Calculated properties

| compound | case | method | remark | d33,f of a substrate-clamped film along the c axis [pm/V] |
|---|---|---|---|---|
| Na and Y co-doped wurtzite ZnO (16.7% and 16.7% of cation sites, respectively) | σ = 0, monodomain, single SQS configuration, Zn₃₂Na₈Y₈O₄₈ | r2SCAN+rVV10 | this method missed its lab check; functionals disagree widely | 11.94 |